crystal & case & method & remark & result \\
\hline
hydrogenated amorphous silicon carbon nitride (SiCN:H) with 39 at.% H (model composition Si₃₆N₂₂C₂₈H₅₄) & reaction Si-C + H2O → Si-OH + H-C of one molecule with one Si-C bond, TS at a single typical site (before reaction: bond length 1.9 Å, Si under attack with 1 N and 3 C neighbors, departing C with 1 H and 3 Si at 104°, 110° and 121° to the bond) & r2SCAN+rVV10 & the glass is a bond-switching model & partial-Hessian imaginary frequency (remaining host atoms fixed) 545 1/cm; interatomic distance from the attacked Si center to the leaving-group C 2.25 Å; Si–O distance (attacked atom to the molecule's O) 1.81 Å; interatomic distance between the reacting molecule's O and the migrating H 1.48 Å; interatomic distance between the departing C and the migrating H 1.22 Å \\
amorphous SiO₂ with one OH group per six Si atoms (Si₃₆O₇₅H₆ model) & reaction Si-O + H2O → Si-OH + H-O of one molecule with one Si-O bond, at the top of the barrier, for one 1.63 Å bond picked for a low TS, first shell of attacked Si: 4 O, of leaving O: 2 Si, angle at that O: 138° & r2SCAN+rVV10 & the glass is a bond-switching model & partial-Hessian imaginary frequency (remaining host atoms fixed) 662 1/cm; interatomic distance from the attacked Si center to the leaving-group O 2.01 Å; Si–O distance (attacked atom to the molecule's O) 1.76 Å; interatomic distance between the reacting molecule's O and the migrating H 1.12 Å; interatomic distance between the departing O and the migrating H 1.31 Å \\
Si₂N₂O glass & reaction Si-O + H2O → Si-OH + H-O of one molecule with one Si-O bond, at one 1.67 Å bond picked for a low product, with the attacked Si bonded to 2 O and 2 N, and the leaving O to 2 Si at an angle of 89° to the bond, at the transition state & r2SCAN+rVV10 & a learned potential made the glass; the highest of 2 saddles & partial-Hessian imaginary frequency (remaining host atoms fixed) 927 1/cm; interatomic distance from the attacked Si center to the leaving-group O 1.78 Å; Si–O distance (attacked atom to the molecule's O) 1.87 Å; interatomic distance between the reacting molecule's O and the migrating H 1.32 Å; interatomic distance between the departing O and the migrating H 1.10 Å \\
glassy phosphosilicate network of composition Si₃₂P₄O₇₄ with 0.125 P atoms per Si & reaction Si-O + NH3 → Si-NH2 + H-O of one molecule with one Si-O bond, at one 1.63 Å bond picked for a low transition state and for a low product, with the attacked Si bonded to 4 O, and the leaving O to 1 P and 1 Si at an angle of 155° to the bond, at the transition state & r2SCAN+rVV10 & the glass is a bond-switching model; a higher saddle may lie on the way & partial-Hessian imaginary frequency (remaining host atoms fixed) 82 1/cm; interatomic distance from the attacked Si center to the leaving-group O 3.15 Å; Si–N distance (attacked atom to the molecule's N) 1.70 Å; interatomic distance between the reacting molecule's N and the migrating H 1.69 Å; interatomic distance between the departing O and the migrating H 1.01 Å \\